DFT results

We ran r²SCAN on TiBe₂ (space group Fd3̄m, #227) and found that its Be–Be nearest-neighbor distance is 2.27 Å and its first-neighbor distance r(Ti–Be) is 2.67 Å.